Simulation summary

HSE06 hybrid DFT run on alpha-aluminium oxide (R-3c, rhombohedral), carbon–yttrium defect pair (CO–YAl), charge +1, spin 1/2, about C1 symmetry, nucleus: Al with 5 O at 1.86 to 1.99 Å and 1 C at 2.10 Å, 2.1 Å from the atom with the most spin (remark: a lower, rearranged state exists; the isotropic part lacks core polarization) finished: isotropic hyperfine parameter a for ²⁷Al = 38.3 MHz, b(²⁷Al) = (A∥ − A_iso)/2 = 6.73 MHz